HSE06 ΔSCF on r2SCAN+rVV10 geometries run on dehydrated amorphous SiO2 surface exposing strained silicon atoms and bearing 1.4 free OH groups per square nanometer, N atom (in C4H13N2Si; bonded to 2 C and Si; one of 2 alike) of reacted SiH(NMe2)3 (split into C4H13N2Si (on O) and C2H6N (on Si)), at a coverage of 0.69/nm² (remark: not checked against measurements; one small patch, and a learned potential made the glass; the surface is metastable, as it has a lower form; other products may be lower) finished: N 1s XPS chemical shift vs. gas-phase SiH[N(CH3)2]3 (N bonded to 2 C and Si) = 0.40 eV